Crystal & Symmetry & Theory & Result \\
\hline
Sr$_{3}$LaY$_{2}$Te$_{6}$ & C2/m & r2SCAN+rVV10 & shortest Y–Te bond length 3.12 Å; shortest La–Te bond length 3.22 Å; shortest Sr–Te bond length 3.22 Å \\
Ho$_{5}$Co$_{2}$Bi & I4/mcm & r2SCAN & magnitude of the Co spin magnetic moment with spin-orbit coupling, excluding 4f moments 1.04 μB \\
Ce$_{2}$S$_{6}$Tl$_{2}$U & C2/m & r2SCAN+rVV10 & m*$_{DOS}$ (electrons) 12 m₀; effective density of states in the conduction band at 300 K 1.1e+21 per cm³; E(next same-spin CB) − E(lowest CB) 0.21 eV; hole density-of-states effective mass 23 m₀; N$_{V}$ (300 K) 2.8e+21 per cm³; valence-band separation E$_{v1}$ − E$_{v2}$ within the VBM spin channel 0.01 eV \\
Y2Zn3Sn & Pmm2 & r2SCAN & occupation n_5p per Sn atom 3.4; occupied Sn 5p band center relative to the Fermi level -2.82 eV \\